When an O vacancy with added 2 H near the interface of amorphous HfO2 on amorphous SiO2 (1.2 Å into the amorphous HfO2 from interface 1) is calculated with HSE06 (remark: one site in one model; a nearby site is lower; a lower state of another sort isn't counted; a lower structure may be missing; the passivant doesn't stay bonded at the defect; not checked against measurements), the H binding energy, positive when bound, referenced to 2 separate H_i 3.8 Å into a-HfO2, E_F at the VBM of a-HfO2 is -1.09 eV and the binding energy (positive if bound) relative to 2 separate atoms of interstitial H 3.8 Å into the amorphous HfO2, Fermi level at mid-gap of amorphous HfO2 is -1.09 eV.